| crystal | symmetry | case | method | remark | result |
|---|---|---|---|---|---|
| Ag2AuGaF6 | C2/m | (010) surface, 4.3 Å film | HISS | - | electron affinity (EA) 3.54 eV |
| CsVSe3 | C2221 | neutral V interstitial, 40-atom cell, from the pure elements | DFT (PBEsol) | doubtful | E_f -0.48 eV |
| Ga2 Si1 Te1 | I-42d | - | PET-OMAD-S (machine-learned potential) | - | C44 35.78 GPa; ν (Hill average) 0.279; polycrystalline P-wave velocity 4.244 km s⁻¹; S-wave velocity of the polycrystalline material 2.349 km s⁻¹; Debye temperature (elastic) 265.1 K |
| K2Ag2ZrTe4 | C222 | - | SCAN+rVV10 | - | electron effective mass 0.56 mₑ |
| ordered CdHgSi0.5Ge0.5Se4 | C2 | - | DFT (r2SCAN) | - | volume per atom 26.8 Å³ per atom |
| Al7 Ba2 Ge1 | P-4m2 | Va_Ge^×, 40-atom supercell | hybrid DFT (HSE06) | - | electronic DOS in a window of about ±0.4 eV centered on the Fermi energy 0.247 states/eV per atom |
| Ag5 Pt4 | I4/mmm | Cu_Pt, on 1 of 12 sublattice sites | DFT (PBEsol) | - | electronic DOS in a window of about ±0.4 eV centered on the Fermi energy 0.604 states/eV per atom |
| HfTaNb6 | Amm2 | - | hybrid DFT (HSE06) | - | bulk modulus 167 GPa |
| RuAsO4 | I41md | S substituting for O (next to 2 As and 1 Ru), 1 in 16 | r²SCAN+D3(BJ)-ATM | doubtful: the cell isn't fully relaxed | substitutional energy 3.14 eV |
| N1 Sc3 Si1 | - | thin (100)-oriented layer, roughly 9 angstroms thick, using the ordered phase's crystallographic axes, outermost scandium atoms replaced by indium | optB88-vdW | - | vacuum work function 4.05 eV |
| Ga1 In2 P2 Sb1 | Imm2 | (010) facet, 12.5 Å thick | DFT (r2SCAN) | - | E_surf 0.72 J m⁻² |
| Cu1 Ga1 Ir1 Pd1 | F-43m | - | r²SCAN+SOC | - | electronic DOS in a window of about ±0.4 eV centered on the Fermi energy 0.405 states/eV per atom |
| Ag1 Rh2 Zn3 | P4/mmm | Va_Rh^×, 24-atom supercell | DFT (r2SCAN) | - | average outward displacement of the defect's nearest neighbors -0.038 Å; maximum atomic displacement in the host lattice 0.103 Å |
| KOsOBr4 | - | sheet | r²SCAN+rVV10 | - | electronic DOS in a window of about ±0.4 eV centered on the Fermi energy 0.629 states/eV per atom |
| Ba1 Bi2 Mg1 O5 | Immm | - | DFT (r2SCAN) | - | electron effective mass 0.35 mₑ |
| Mg2ZnGa9 | P4/mmm | neutral H interstitial, 24-atom cell | HISS | - | electronic DOS in a window of about ±0.4 eV centered on the Fermi energy 0.268 states/eV per atom |
| Ca2 Pt9 Y1 | C2/m | - | optB88-vdW | - | electronic DOS in a window of about ±0.4 eV centered on the Fermi energy 0.609 states/eV per atom |
| CdZn4S5 | Imm2 | (010) surface, 9.6 Å film | hybrid DFT (HSE06) | - | E_vac − E_VBM 6.61 eV |
| B2 NiAl | - | Hf_Al, 6.25% Hf-doped | DFT (r2SCAN) | - | electronic DOS in a window of about ±0.4 eV centered on the Fermi energy 0.426 states/eV per atom |
| Ca2 O3 Zn1 | Immm | Ca_Zn^×, 30-atom supercell | hybrid DFT (HSE06) | - | theoretical largest energy gap near the Fermi level 4.723 eV; theoretical energy separation between the highest filled and lowest empty states 4.723 eV |
| Ir2 Nb1 Ru1 | P4/mmm | - | DFT-LDA | - | electronic DOS in a window of about ±0.4 eV centered on the Fermi energy 0.701 states/eV per atom |
| Ta1 Ti1 | P4/nmm | (001) facet, 6.4 Å thick | r²SCAN+rVV10 | - | electronic DOS in a window of about ±0.2 eV centered on the Fermi energy 1.073 states/eV per atom |
| Co2 Mo2 Ru3 | P3m1 | W_Mo (site 2 of 4), 25% W-doped | BLYP | doubtful | electronic DOS in a window of about ±0.4 eV centered on the Fermi energy 1.069 states/eV per atom; spin polarisation in the vicinity of the Fermi level -5.73 %; cell spin magnetic moment 2.892 μ_B; maximum atom-resolved spin moment 1.463 μ_B |
| Zr2PdSi2 | P4/mbm | neutral Si interstitial, 40-atom cell, from the pure elements | optB88-vdW | doubtful: it includes the strain energy of another functional's geometry | E_f 1.33 eV |